DFT results

With r²SCAN+rVV10, we obtain for Va_Se⁰ in InKSe (No. 186) (Se-rich chemical potentials) a formation energy of 3.18 eV.
With r2SCAN meta-GGA, we obtain for Va_In⁰ in InY₂N (No. 63) (In-rich chemical potentials) a formation energy of 1.94 eV.
With r2SCAN meta-GGA, we obtain for Va_O⁰ in Nb₁₅MnLaBa₇O₄₈ (No. 1) (O-rich chemical potentials) a formation energy of 2.92 eV.
Calculations on a neutral O vacancy in Li3Mn2TaO6 (Fddd) (O-rich) with r²SCAN+U yield a formation energy of 6.34 eV.
Calculations on a neutral Na vacancy in NaZr8TaC8Sb2 (P3m1) (Na-rich) with r2SCAN meta-GGA yield a formation energy of -0.11 eV.
Calculations on Va_O⁰ in Ta₄Ir₄Sr₇KO₂₄ (No. 81) (O-rich chemical potentials) with r2SCAN meta-GGA yield a formation energy of 4.29 eV.
Calculations on Va_Zr⁰ in Pb₁₃Cu₂Pd₁₁Zr₁₃ (No. 146) (Zr-rich chemical potentials) with r2SCAN meta-GGA yield a formation energy of 0.76 eV.
With r2SCAN meta-GGA, we obtain for Va_S⁰ in Sr₄NaSiS₄ (No. 68) (S-rich chemical potentials) a formation energy of 5.04 eV.